Calculated properties

According to HSE06 hybrid DFT, Pb substituting for Ag in AgHg2GaS4 in I-42m (1 in 4) (remark: doubtful: it includes the strain energy of another functional's geometry) has a ΔE_sub of 1.1 eV.

According to HSE06 hybrid DFT, a lead-for-germanium substitution (PbGe) (site 2 of 4) in CuNiLa₂Ge₄ in C2, #5 (substitution level 1/16) has a ΔE_sub of 1.0 eV.